amorphous 61.5Ga2O3-16.5In2O3-16.5ZnO-5.5Al2O3 (mol%) was studied in r2SCAN with HSE06's shift (remark: a learned potential made the glass), where its n(633 nm) equals 1.924. Within r2SCAN with HSE06's shift, amorphous 52.8ZnO-22.7In2O3-24.5SiO2 (mol%) (remark: a learned potential made the glass) is found to have a n(633 nm) of 1.939.